Calculated properties

[DFT-r2SCAN] ZrPdAu [Pnma, No. 62]: ρ = 12.18 g/cm^3, formation energy with respect to competing phases = 10 meV per atom, cohesive energy (E_coh) = 5.19 eV/atom, N(EF) = 0.37 per eV per atom
[DFT-r2SCAN] Al₂Ge₃O₉ [P321, No. 150]: magnetization M = 0.00 μ_B/atom
[the study of a defect (r2SCAN, against HSE06's band edges, with one trapped carrier's self-interaction removed)] foordite (tin niobate), Hᵢ center: defect formation energy for a midgap Fermi level, minimized over the allowed atomic chemical potentials = 0.74 eV
[r2SCAN+rVV10] ordered CdSnSb₁.₅As₀.₅ [C2, No. 5]: bulk modulus K = 48 GPa
[HSE06+D3] SiTeS [P2₁/c, No. 14]: magnetization M = 0.00 μ_B/atom
[r2SCAN+rVV10] Mg₄Zn₂As₂Te₃(0001) surface [R3̄m, No. 166]: surface energy σ = 0.71 J m⁻²
[DFT-r2SCAN] IrGe₂(210) surface [Cmce, No. 64]: E_vac − EF = 4.80 eV
[B3LYP] BeCd₇SnSi₇As₁₂P₄ [P1, No. 1]: computed bandgap = 1.39 eV
[HSEsol] SrZn₁₅SnGe₁₅Sb₃₂ [P4̄, No. 81]: ρ = 5.55 g/cm^3, formation energy with respect to competing phases = 82 meV per atom
[r2SCAN+rVV10] K₃Al₅Te₈ [C2, No. 5]: formation energy with respect to competing phases = 70 meV per atom
[DFT-r2SCAN] In3Zr9N10 [P-3m1]: magnetization M = 0.00 μ_B/atom
[DFT-r2SCAN] KGdHfO₄ [Cmcm, No. 63]: Wulff shape elongation = 1, Wulff shape flatness = 1.14, area fraction of the dominant facet family in the Wulff shape = 34 %, weighted surface energy of the Wulff shape = 1.05 J m⁻², formation energy of a 5 nm nanoparticle = -3.225 eV/atom, sphericity of the equilibrium crystal shape = 0.89
[DFT-r2SCAN] Ga₂Al₄CrV₄SiO₂₄ [P1, No. 1]: V/N = 11.8 Å³/atom
[DFT-r2SCAN] LaBiO₂Se [I4₁/amd, No. 141]: ρ = 7.73 g/cm^3, formation energy with respect to competing phases = 28 meV per atom, cohesive energy (E_coh) = 5.10 eV/atom
[r2SCAN+rVV10] Rb₂Nb₂₅Sb₆Te₄I₂ [P4̄m2, No. 115]: ρ = 7.32 g/cm^3, cohesive energy (E_coh) = 5.59 eV/atom, N(EF) = 0.456 per eV per atom
[DFT-r2SCAN] Ta₈C₅(0001) surface [P6₃mc, No. 186]: surface energy σ = 2.87 J m⁻²
[an independent-particle absorption spectrum (r2SCAN, shifted to HSE06's gap)] Mg7HfSn7GeF48 [R3], gap: HSE06, wavelength: 589, thickness: 500: computed blueshift of the optical absorption onset from the electronic band gap = 0.07 eV, refractive index at a wavelength of 589 nm = 1.46, optical birefringence at 589 nm = 0.002
[PBE0] MgSc₄Al₆O₁₆ [C2/m, No. 12]: magnetization M = 0.00 μ_B/atom
[DFT-r2SCAN] V5S9 [Cm]: weighted surface energy of the Wulff shape = 0.31 J m⁻², Wulff shape flatness = 1.09
[HSEsol] pyrochlore bismuth zirconate: magnetization M = 0.00 μ_B/atom
[r2SCAN+rVV10] CaAl2Si2-type BaCd2As2 [P-3m1]: ρ = 6.25 g/cm^3, formation energy with respect to competing phases = -87 meV per atom, cohesive energy (E_coh) = 3.00 eV/atom
[DFT-r2SCAN] RaIrO₃ [Pnma, No. 62]: formation energy = -1.78 eV/atom
[DFT-r2SCAN] VMo₂B₄ [Immm, No. 71], Hᵢ center: H binding energy (one added atom) = -1.35 eV, volume change on inserting one H atom = 2.9 Å3, M_tot(host cell + one H atom) − M_tot(host cell) = 0.01 μ_B
[DFT (LDA)] Pt4Ga3Ge4 [P63mc]: formation energy = -0.48 eV/atom